First-principles data

Formula & System & Method & Remark & Result \\
\hline
pristine C54 TiSi$_{2}$(001) & surface Ti atom (bonded to H and 7 Si, and to C and Al of the adsorbate; 0.1 Å above the adsorbate-free surface's top heavy atom) beside intact adsorbed AlMe2(OiPr), coverage 0.64 per nm² & RPBE ΔSCF on r2SCAN+rVV10 geometries & its lab check passed, but had no case like this; the thin slab distorts; the surface is metastable, as it has a lower form; a bond of the surface opens & Ti 2p3/2 core-level shift with respect to the substrate line 0.51 eV \\
clean (100) surface of TiN & surface Ti atom (bonded to 5 N, and to O of the adsorbate; 0.5 Å above the adsorbate-free surface's top heavy atom) beside reacted N2O (split into N2 (on Ti) and O (on Ti)), coverage 0.86 per nm² & r2SCAN ΔSCF on r2SCAN+rVV10 geometries & its lab check passed, but had no case like this; other products may be lower & Ti 2p3/2 core-level shift with respect to the substrate line 0.37 eV; initial-state contribution to the substrate-referenced titanium 2p3/2 binding-energy shift -0.53 eV; Ti 2p3/2 XPS shift due to final-state effects, measured from the substrate's own peak 0.90 eV \\